- gaseous GeHI, name: iodogermylene: CCSD(T)//ωB97X-D3(BJ) vertical ionization energy 9.04 eV
- elementary step MoCl4* + Zn* → MoCl3* + ZnCl* on Mo(110): RPBE//rev-vdW-DF2 (remark: this method puts whole depositions too far uphill) reaction energy (each species adsorbed separately) 0.55 eV
- clean Ir(111), RuO4 adsorbed, 1.02 nm² cell: transition-state theory on rev-vdW-DF2//r2SCAN+rVV10 (remark: this method missed its lab check on desorption; a lower, reacted state exists) Arrhenius activation energy of molecular desorption (250 °C) 2.73 eV, log10 of the rate constant of molecular desorption in s⁻¹ (150 °C) -15.1, log10 of the rate constant of molecular desorption in s⁻¹ (250 °C) -8.9, log10 of the rate constant of molecular desorption in s⁻¹ (350 °C) -4.7, log10 of the rate constant of molecular desorption in s⁻¹ (450 °C) -1.6
- bare Cu(111), surface Cu atom (bonded to H and 9 Cu; 0.1 Å above the adsorbate-free surface's top heavy atom; one of 3 alike) beside the adsorbed product of the step aniline → NHPh* + H* (aniline dissociates at a bond to H), coverage 1.14 per nm²: PBEsol ΔSCF on r2SCAN+rVV10 geometries (remark: its lab check passed, but had no case like this; the product may have lower forms) core-level Cu 2p3/2 binding energy (from the Fermi level, calibrated to one measured line) 932.73 eV, core-level Cu 2p3/2 binding-energy shift (relative to the substrate's own line) -0.08 eV
- gaseous NbCl3(NCO), name: trichloro(isocyanato)niobium: ωB97M-V//ωB97X-D3(BJ) (remark: not checked against measurements) adiabatic electron affinity 2.70 eV
- Si(100)-(2×1) with one Br on each dimer atom, with adsorbed AlMe3, coverage 0.85 per nm², intact: r2SCAN+rVV10 (remark: at best metastable, as a reacted form is lower in r2SCAN+rVV10) shortest bond from adsorbate Al to surface Br 3.06 Å, largest change in Al-C bond length on adsorption 0.012 Å
- amorphous Ga-Zn-O with Ga:Zn = 1:1, O atom (bonded to 3 Ga; 3.54 Å from the defect) at interstitial H (charge -1; as a hydroxyl; nearest metals Ga at 2.4 Å, Zn at 2.4 Å, Ga at 2.7 Å, Ga at 2.8 Å and Ga at 2.8 Å): r²SCAN (remark: not checked against measurements; a learned potential made the glass; metals trap two of the electrons, and in HSE06 such forms are almost never as stable as charge +1; includes a lasting rearrangement of the glass; without the cell's charged background, about 0.2 eV higher per unit of positive charge; with the core hole its sign may differ) initial-state O 1s binding-energy shift (relative to its element's mean in the defect-free film) -0.17 eV, initial-state O 1s binding-energy shift (relative to the same atom without the defect) 0.10 eV
- polar orthorhombic (Pca21) HfO2 with Mg on 3.12% of the cation sites and compensating vacancies on 1.56% of the O sites, (111) film at +1% biaxial strain, one quasi-random Hf31MgO63 cell, uniform polarization reversal with the polar and spacer layers swapping roles: r²SCAN (remark: not checked against measurements; another path to the same state is lower) switching barrier 55.8 meV per formula unit
- chain-C6 adsorbed on Al/Co-terminated CoAl(110), chain-C6: a chain of bare carbon atoms: rev-vdW-DF2 net Bader charge on the adsorbate -1.86 e, work function change on adsorption (one adsorbate per 0.91 nm²) 0.21 eV, highest harmonic wavenumber of the adsorbate 1844 cm-1
- HfO2(-111) (monoclinic, clean surface), C atom (in C6H16NSi; bonded to 3 H and C; one of 4 alike) of reacted SiH3(NiPr2) (split into C6H16NSi (on O) and H (on Hf)), coverage 0.76 per nm²: HSE06 ΔSCF on r2SCAN+rVV10 geometries (remark: its lab check passed, but had no case like this; other products may be lower) core-level C 1s binding energy (from the vacuum level of the adsorbate-free surface, calibrated to one measured line) 290.09 eV
- reaction 3 RuSi(s) + Ru(acac)3(g) → 3 SiO2(s) + 4 Ru(s) + 39/4 C(s) + 21/4 CH4(g), acac: acetylacetonate: optB88-vdW//rev-vdW-DF2 (remark: this method missed its lab check, putting depositions too far uphill) electronic reaction energy -16.52 eV, reaction free energy with each gas at 1 bar (200 °C) -18.58 eV, reaction free energy with each gas at 1 bar (300 °C) -18.94 eV, reaction free energy with each gas at 1 bar (400 °C) -19.27 eV
- gas-phase Si2H5Cl fragmenting into Si2H5 and atomic chlorine, parent molecule: chlorodisilane: CCSD(T)//ωB97X-D3(BJ) (remark: not checked against measurements) bond dissociation energy at 0 K 4.48 eV
- slab of orthorhombic Hf0.5Zr0.5O2 between the (001) faces of two tungsten electrodes, with a further 6.0 O atoms per square nanometre, Zr atom (bonded to 7 O at 2.08 to 2.60 Å; 3.4 Å from the defect's centre; 2.9 Å into the orthorhombic Hf0.5Zr0.5O2 from the electrode's outer plane that the polarization points towards) at H on O's site (1.1 Å outside the electrode's outer plane that the polarization points towards) in a stack: LAK ΔSCF on r2SCAN geometries (remark: atoms' shifts narrowly missed their lab check; one small model of the interface; the stack has a lower, rebuilt form; includes a wider rearrangement of the stack; without the defect, a final state screened by an electron from the metal, up to 1 eV under the poorly screened one; a final state screened by an electron from the metal, up to 1 eV under the poorly screened one) core-level Zr 3d binding-energy shift (relative to the same atom without the defect) 0.18 eV
- ordered Hf0.5Zr0.5O2 (Pc), S substituting for O (S_O), an ordered alloy, in its lowest form at each charge: DD-r2SCAN (remark: not checked against measurements) relaxation volume (charge 0) 9.3 Å³, slope of the formation energy with tensile biaxial strain in the (001) plane (charge 0) -235 meV/%, slope of the formation energy with tensile strain under uniaxial stress along [100] (charge 0) -77 meV/%
- hydrogen interstitial defect in amorphous In-Ga-Zn oxide of metal composition In:Ga:Zn = 5:1:3, 168-atom sample no. 5: HISS (remark: a learned potential made the glass; the activation energy is too high, to judge by measurements) long-range migration barrier from the deepest site (charge +1) 1.65 eV
- NH2/NH-terminated β-Si3N4(10-10) (4.5 NH2/nm², 4.5 NH/nm²), etch step (*N)3Si(NH2) + HF(g) + HF(g) → (*N)2SiF(NH2) + *NH + HF(g) (HF breaking the Si-N back bond, with a second HF as the proton's relay), 1.32 nm² cell: HSE06-D3(BJ)//r2SCAN+rVV10 with a ωB97M-V cluster correction (remark: not checked against measurements; a lower adsorbed state, with the proton already passed, may exist; a proton is already shared or passed in the adsorbed state) co-adsorption energy of both molecules before reaction (negative if bound) -1.75 eV
- TaCl3⁻ formation by electron attachment to gas-phase TaCl3I with loss of a neutral iodine atom: B2GP-PLYP-D3(BJ)//ωB97X-D3(BJ) (remark: not checked against measurements; a ground state's spin is unsure) thermochemical threshold energy at 0 K 1.85 eV
- substitutional copper on an molybdenum site in a-MoN, mean over sites: RPBE on r2SCAN geometries (remark: not checked against measurements; a learned potential made the glass; other atoms move most in some hops; sites were chosen for an easy hop of the host's atom) barrier to hop into a neighbouring Mo vacancy 0.34 eV
- NiAl(110) (clean surface), C atom (bonded to N and 3 C) of intact adsorbed tBuNH2, coverage 1.08 per nm²: r2SCAN ΔSCF on r2SCAN+rVV10 geometries (remark: its lab check passed, but had no case like this; the hole is probably overscreened in this small cell) core-level C 1s binding energy (from the Fermi level, calibrated to one measured line) 286.72 eV
- the gas-phase reaction IrCp(CO)(py) → IrCp(py) + CO, py: pyridine: a collision-limit estimate on PBE0-D3(BJ) (remark: not checked against measurements) log10 of an upper bound on the high-pressure rate constant in s⁻¹ (200 °C) 1.8, log10 of an upper bound on the high-pressure rate constant in s⁻¹ (300 °C) 4.4, log10 of an upper bound on the high-pressure rate constant in s⁻¹ (400 °C) 6.3
- wz-AlN:In,La with 8.33% In and 8.33% La as percentages of all cation sites, stress-free, one quasi-random Al40In4La4N48 cell: HSE (remark: the same calculation in r2SCAN+rVV10 missed its lab check) optical permittivity perpendicular to c 4.72, optical permittivity along c 4.84
- oxygen interstitial (O_i) in amorphous In-Ga oxide with In:Ga = 1:5, at a site where it rests at charge 0 as a peroxide ion, with O bonded to Ga at 1.85 Å, Ga at 2.34 Å, and O bonded to Ga at 1.96 Å, In at 2.18 Å, Fermi level at the conduction band minimum, against ½O2: HSE06 (relaxed in HSE06) (remark: a learned potential made the glass; not checked against measurements, and a related check on crystals missed; one site in one model; includes a lasting rearrangement of the glass) formation energy (charge -1) -0.10 eV, formation energy (charge -2) -1.96 eV
- InGaZnO4 quenched into the amorphous state at 3 K ps⁻¹, O atom (bonded to 1 Ga and 3 Zn; 3.20 Å from the defect) at an O vacancy holding two H (charge +2; as one H on metal and a hydroxyl; the missing O was bonded to 2 In, 1 Ga and 1 Zn; nearest metals Ga at 1.9 Å, Zn at 2.1 Å, In at 2.3 Å, In at 2.5 Å and Zn at 3.3 Å): LAK on r2SCAN geometries (remark: such values missed their lab check; a learned potential made the glass) quadrupole coupling C_Q of ¹⁷O 2.59 MHz
- t-Hf0.5Zr0.5O2:Sm (P42/nmc) with 6.25% Sm on the cation sublattice and 1.56% charge-compensating V_O on the O sublattice, stress-free, one quasi-random Hf15Zr15Sm2O63 cell: LDA (remark: not checked against measurements) mean optical permittivity 5.35